HSE run on W3Te4S2 (P1) finished: hole effective mass (harmonic mean over directions) = 1.006 m_e
GGA-PBEsol run on iron niobium fluoride FeNbF6 (Fm-3m), -1% biaxial strain in the (001) plane finished: density = 3.480 g cm⁻³, average nearest-neighbor distance = 1.965 Å, shortest bond length from Fe to its first coordination sphere = 1.996 Å, maximum distance from Fe to its first-shell neighbors = 2.044 Å, relative change in the (001) interplanar spacing = 0.406 %
PET-OMat-S+D3(BJ) (machine-learned potential) run on potassium titanium hydride K2TiH6 (P-62m) (remark: without LO-TO splitting) finished: top zone-centre optical mode = 1482 cm-1
MVS run on CaBiO2Cl (Cmcm) finished: hole effective mass (harmonic mean over directions) = 2.159 m_e
GFN1-xTB (tight binding) run on Ga4N3Sb (P3m1) finished: cell volume per atom = 16.1 Å³/atom
GGA-PBEsol run on TaZr2SiC4 (P3m1) finished: bulk modulus K = 170 GPa
PET-OMat-S (machine-learned potential) run on CuTi2As3 (P-4m2), on the lattice of CuHf2As3 (remark: without LO-TO splitting) finished: top zone-centre optical mode = 207 cm-1
HSE run on V2Rh intermetallic (Fd-3m), on the lattice of Fe2Rh finished: density of states within about 0.2 eV of the Fermi energy = 0.449 states/eV per atom
TASK run on Zn2PBr (I-42d), -1% uniaxial strain along [001] finished: theoretical minimum direct band gap = 3.545 eV
r²SCAN run on Pd2GeSb (Pmc21), on the lattice of Rh2GeSb finished: average nearest-neighbor distance = 2.530 Å, average Pd-site bond length (10 nearest neighbors) = 2.780 Å
revTPSS run on AuAg3TeSe (R3), -0.8% biaxial strain in the (0001) plane finished: theoretical band gap = 0.21 eV
HSE run on Al3Ti3Si2C4 (P-3m1) finished: bulk modulus K = 171 GPa